First-principles data

DD-r2SCAN gives the Ga(Si)–S(C) pair in 4H-carborundum [P63mc] (most favourable atomic arrangement for each defect charge) (remark: not checked against measurements) a lowest principal value of the defect elastic dipole, q = +1, Fermi energy at the valence-band maximum (expansion positive) of 16.4 eV, an elastic dipole P_mid (intermediate eigenvalue, positive for outward expansion of the crystal), charge +1, E_F = VBM of 19.5 eV and a largest eigenvalue of the defect force-dipole tensor at charge +1, with the Fermi level at the valence band edge (positive when the defect expands the lattice) of 21.6 eV. HSE06 predicts that the Ga(Al)–Hf(Al) pair in sapphire (aluminum(III) oxide) (most favourable atomic arrangement for each defect charge) (remark: not checked against measurements) has a lowest principal value of the defect elastic dipole, q = -1, Fermi energy at the valence-band maximum (expansion positive) of 23.5 eV, an elastic dipole P_mid (intermediate eigenvalue, positive for outward expansion of the crystal), charge -1, E_F = VBM of 41.4 eV and a largest eigenvalue of the defect force-dipole tensor at charge -1, with the Fermi level at the valence band edge (positive when the defect expands the lattice) of 41.4 eV. HSEsol gives the Ge(Al)–Mg(Al) pair in wurtzite aluminium nitride (most favourable atomic arrangement for each defect charge) (remark: not checked against measurements) a minimum principal component of the elastic dipole tensor for q = 0 (positive = expansive) of 6.0 eV, a middle principal value of the elastic dipole tensor P_ij at q = 0 (positive = expands the crystal) of 6.5 eV and a largest principal value of the elastic dipole tensor in charge state 0 (positive for lattice expansion) of 7.2 eV.